[r²SCAN] orthorhombic Ti3NbC4 [Cmmm, #65]: permittivity at 633 nm (ε1) = 13, permittivity at 633 nm (ε2) = 14
[r2SCAN+SOC] orthorhombic Ba2Sb2O7 [Imma, #74]: r2SCAN gap with the coupling = 1.87 eV